First-principles data

Calculations on the reaction MoCl5(g) + 9/4 Si2H6(g) → MoSi2(s) + 5/2 SiCl2(g) + 27/4 H2(g), per MoCl5 consumed with optB88-vdW//rev-vdW-DF2 (remark: this method missed its lab check, putting depositions too far uphill) yield a reaction energy (electronic) of -1.27 eV, a ΔG_rxn (200 °C, each gas at 1 bar) of -4.87 eV, a ΔG_rxn (300 °C, each gas at 1 bar) of -5.54 eV and a ΔG_rxn (400 °C, each gas at 1 bar) of -6.22 eV. With rev-vdW-DF2, we obtain for the reaction Ni(acac)2(g) + 12 N2O(g) → Ni(s) + 6 CO2(g) + 4 CO(g) + 7 H2(g) + 12 N2(g) (acac: acetylacetonate) (remark: this method missed its lab check, putting depositions too far uphill) a reaction energy (electronic) of -20.67 eV, a ΔG_rxn (200 °C, each gas at 1 bar) of -33.57 eV, a ΔG_rxn (300 °C, each gas at 1 bar) of -35.81 eV and a ΔG_rxn (400 °C, each gas at 1 bar) of -38.08 eV.